[DFT-HSE06] Sr₂ScAsO₆ [Fm-3m, no. 225]: calculated least direct gap = 5.33 eV, calculated band gap with spin-orbit coupling = 5.25 eV